Computed values

## ZrGeO4 (I4_1/a)
AMSET without the carriers' screening of phonons (r²SCAN's bands fitted to HSE06's, with spin-orbit coupling) results
n-type carrier mobility at 900 K computed with AMSET: 2 cm2/V·s
maximum n-type power factor at 900 K (AMSET): 6.4 μW/(cm K²)
Seebeck coefficient calculated with AMSET at 900 K and an electron concentration of 10¹⁹ cm⁻³: -537 uV/K
maximum figure of merit zT under electron doping at 900 K using an assumed lattice thermal conductivity: 0.51
AMSET electron mobility along the second-best axis at 900 K: 3 cm2/V·s
polar optical phonon scattering rate of electrons in the pure crystal at 900 K: 463.9 per ps

## MgCd2S3 (Imm2)
AMSET without the carriers' screening of phonons (r²SCAN's bands fitted to HSE06's, with spin-orbit coupling) results
n-type carrier mobility at 900 K computed with AMSET: 32 cm2/V·s
maximum n-type power factor at 900 K (AMSET): 3.8 μW/(cm K²)
Seebeck coefficient calculated with AMSET at 900 K and an electron concentration of 10¹⁹ cm⁻³: -252 uV/K
maximum figure of merit zT under electron doping at 900 K using an assumed lattice thermal conductivity: 0.27
AMSET electron mobility along the second-best axis at 900 K: 31 cm2/V·s
polar optical phonon scattering rate of electrons in the pure crystal at 900 K: 212.5 per ps

## zircon-type LuVO4 (I4_1/amd)
AMSET without the carriers' screening of phonons (r²SCAN's bands fitted to HSE06's, with spin-orbit coupling) results
n-type carrier mobility at 900 K computed with AMSET: 2 cm2/V·s
maximum n-type power factor at 900 K (AMSET): 2.4 μW/(cm K²)
Seebeck coefficient calculated with AMSET at 900 K and an electron concentration of 10¹⁹ cm⁻³: -445 uV/K
maximum figure of merit zT under electron doping at 900 K using an assumed lattice thermal conductivity: 0.18
AMSET electron mobility along the second-best axis at 900 K: 2 cm2/V·s
polar optical phonon scattering rate of electrons in the pure crystal at 900 K: 727.4 per ps

## InAlO3 (P63/mmc)
AMSET without the carriers' screening of phonons (r²SCAN's bands fitted to HSE06's, with spin-orbit coupling) results
n-type carrier mobility at 900 K computed with AMSET: 19 cm2/V·s
maximum n-type power factor at 900 K (AMSET): 2.8 μW/(cm K²)
Seebeck coefficient calculated with AMSET at 900 K and an electron concentration of 10¹⁹ cm⁻³: -262 uV/K
maximum figure of merit zT under electron doping at 900 K using an assumed lattice thermal conductivity: 0.20
AMSET electron mobility along the second-best axis at 900 K: 19 cm2/V·s
polar optical phonon scattering rate of electrons in the pure crystal at 900 K: 292.5 per ps

## Zn2PN3 (Cmc2_1)
AMSET without the carriers' screening of phonons (r²SCAN's bands fitted to HSE06's, with spin-orbit coupling) results
n-type carrier mobility at 900 K computed with AMSET: 23 cm2/V·s
maximum n-type power factor at 900 K (AMSET): 3.9 μW/(cm K²)
Seebeck coefficient calculated with AMSET at 900 K and an electron concentration of 10¹⁹ cm⁻³: -280 uV/K
maximum figure of merit zT under electron doping at 900 K using an assumed lattice thermal conductivity: 0.27
AMSET electron mobility along the second-best axis at 900 K: 25 cm2/V·s
polar optical phonon scattering rate of electrons in the pure crystal at 900 K: 194.6 per ps

## tetragonal LaVO4
AMSET without the carriers' screening of phonons (r²SCAN's bands fitted to HSE06's, with spin-orbit coupling) results
n-type carrier mobility at 900 K computed with AMSET: 2 cm2/V·s
maximum n-type power factor at 900 K (AMSET): 2.0 μW/(cm K²)
Seebeck coefficient calculated with AMSET at 900 K and an electron concentration of 10¹⁹ cm⁻³: -441 uV/K
maximum figure of merit zT under electron doping at 900 K using an assumed lattice thermal conductivity: 0.16
AMSET electron mobility along the second-best axis at 900 K: 1 cm2/V·s
polar optical phonon scattering rate of electrons in the pure crystal at 900 K: 837.7 per ps

## CaMgZnAs2 (P3m1), temperature: 900, bands: hse06, carriers: electrons, doping: 19
AMSET without the carriers' screening of phonons (r²SCAN's bands fitted to HSE06's, with spin-orbit coupling) results
n-type carrier mobility at 900 K computed with AMSET: 32 cm2/V·s
AMSET electron mobility along the second-best axis at 900 K: 43 cm2/V·s
relative contribution of polar optical phonons to electron scattering in the pure crystal at 900 K: 90 %
polar optical phonon scattering rate of electrons in the pure crystal at 900 K: 152.3 per ps
electron mobility at n = 10¹⁹ cm⁻³ and 900 K (AMSET): 29 cm2/V·s
electrical conductivity σ calculated with AMSET for 10¹⁹ cm⁻³ electron doping at 900 K: 47 S/cm

## Pb2P2Se6 (P21/c), temperature: 900, bands: hse06, carriers: electrons, doping: 19
AMSET without the carriers' screening of phonons (r²SCAN's bands fitted to HSE06's, with spin-orbit coupling) results
n-type carrier mobility at 900 K computed with AMSET: 3 cm2/V·s
AMSET electron mobility along the second-best axis at 900 K: 2 cm2/V·s
relative contribution of polar optical phonons to electron scattering in the pure crystal at 900 K: 99 %
polar optical phonon scattering rate of electrons in the pure crystal at 900 K: 610.9 per ps
electron mobility at n = 10¹⁹ cm⁻³ and 900 K (AMSET): 3 cm2/V·s
electrical conductivity σ calculated with AMSET for 10¹⁹ cm⁻³ electron doping at 900 K: 4 S/cm

## Mg4CdSe5 (P3m1)
AMSET without the carriers' screening of phonons (r²SCAN's bands fitted to HSE06's, with spin-orbit coupling) results
n-type carrier mobility at 900 K computed with AMSET: 23 cm2/V·s
maximum n-type power factor at 900 K (AMSET): 1.9 μW/(cm K²)
Seebeck coefficient calculated with AMSET at 900 K and an electron concentration of 10¹⁹ cm⁻³: -232 uV/K
maximum figure of merit zT under electron doping at 900 K using an assumed lattice thermal conductivity: 0.16
AMSET electron mobility along the second-best axis at 900 K: 33 cm2/V·s
polar optical phonon scattering rate of electrons in the pure crystal at 900 K: 236.6 per ps

## CaZn2Te3 (Cc)
AMSET without the carriers' screening of phonons (r²SCAN's bands fitted to HSE06's, with spin-orbit coupling) results
n-type carrier mobility at 900 K computed with AMSET: 48 cm2/V·s
maximum n-type power factor at 900 K (AMSET): 4.3 μW/(cm K²)
Seebeck coefficient calculated with AMSET at 900 K and an electron concentration of 10¹⁹ cm⁻³: -242 uV/K
maximum figure of merit zT under electron doping at 900 K using an assumed lattice thermal conductivity: 0.32
AMSET electron mobility along the second-best axis at 900 K: 39 cm2/V·s
polar optical phonon scattering rate of electrons in the pure crystal at 900 K: 129.2 per ps

## Ag2Al2TeS3 (C2)
AMSET without the carriers' screening of phonons (r²SCAN's bands fitted to HSE06's, with spin-orbit coupling) results
n-type carrier mobility at 900 K computed with AMSET: 44 cm2/V·s
maximum n-type power factor at 900 K (AMSET): 5.5 μW/(cm K²)
Seebeck coefficient calculated with AMSET at 900 K and an electron concentration of 10¹⁹ cm⁻³: -260 uV/K
maximum figure of merit zT under electron doping at 900 K using an assumed lattice thermal conductivity: 0.37
AMSET electron mobility along the second-best axis at 900 K: 43 cm2/V·s
polar optical phonon scattering rate of electrons in the pure crystal at 900 K: 142.7 per ps

## La3CuSnSe7 (P63)
AMSET without the carriers' screening of phonons (r²SCAN's bands fitted to HSE06's, with spin-orbit coupling) results
n-type carrier mobility at 900 K computed with AMSET: 3 cm2/V·s
maximum n-type power factor at 900 K (AMSET): 3.8 μW/(cm K²)
Seebeck coefficient calculated with AMSET at 900 K and an electron concentration of 10¹⁹ cm⁻³: -468 uV/K
maximum figure of merit zT under electron doping at 900 K using an assumed lattice thermal conductivity: 0.31
AMSET electron mobility along the second-best axis at 900 K: 2 cm2/V·s
polar optical phonon scattering rate of electrons in the pure crystal at 900 K: 449.5 per ps

## AgZn2InS4 (I-42m)
AMSET without the carriers' screening of phonons (r²SCAN's bands fitted to HSE06's, with spin-orbit coupling) results
n-type carrier mobility at 900 K computed with AMSET: 54 cm2/V·s
maximum n-type power factor at 900 K (AMSET): 4.7 μW/(cm K²)
Seebeck coefficient calculated with AMSET at 900 K and an electron concentration of 10¹⁹ cm⁻³: -233 uV/K
maximum figure of merit zT under electron doping at 900 K using an assumed lattice thermal conductivity: 0.33
AMSET electron mobility along the second-best axis at 900 K: 53 cm2/V·s
polar optical phonon scattering rate of electrons in the pure crystal at 900 K: 138.7 per ps

## CaBi2Se4 (R-3m)
AMSET without the carriers' screening of phonons (r²SCAN's bands fitted to HSE06's, with spin-orbit coupling) results
n-type carrier mobility at 900 K computed with AMSET: 19 cm2/V·s
maximum n-type power factor at 900 K (AMSET): 2.6 μW/(cm K²)
Seebeck coefficient calculated with AMSET at 900 K and an electron concentration of 10¹⁹ cm⁻³: -265 uV/K
maximum figure of merit zT under electron doping at 900 K using an assumed lattice thermal conductivity: 0.20
AMSET electron mobility along the second-best axis at 900 K: 26 cm2/V·s
polar optical phonon scattering rate of electrons in the pure crystal at 900 K: 247.5 per ps

## monoclinic MgWO4
AMSET without the carriers' screening of phonons (r²SCAN's bands fitted to HSE06's, with spin-orbit coupling) results
n-type carrier mobility at 900 K computed with AMSET: 0.0 cm2/V·s
maximum n-type power factor at 900 K (AMSET): 1.6 μW/(cm K²)
Seebeck coefficient calculated with AMSET at 900 K and an electron concentration of 10¹⁹ cm⁻³: -580 uV/K
maximum figure of merit zT under electron doping at 900 K using an assumed lattice thermal conductivity: 0.14
AMSET electron mobility along the second-best axis at 900 K: 0.0 cm2/V·s
polar optical phonon scattering rate of electrons in the pure crystal at 900 K: 1004.2 per ps

## CaC2-type BaO2
AMSET without the carriers' screening of phonons (r²SCAN's bands fitted to HSE06's, with spin-orbit coupling) results
n-type carrier mobility at 900 K computed with AMSET: 4 cm2/V·s
maximum n-type power factor at 900 K (AMSET): 2.5 μW/(cm K²)
Seebeck coefficient calculated with AMSET at 900 K and an electron concentration of 10¹⁹ cm⁻³: -380 uV/K
maximum figure of merit zT under electron doping at 900 K using an assumed lattice thermal conductivity: 0.18
AMSET electron mobility along the second-best axis at 900 K: 5 cm2/V·s
polar optical phonon scattering rate of electrons in the pure crystal at 900 K: 879.6 per ps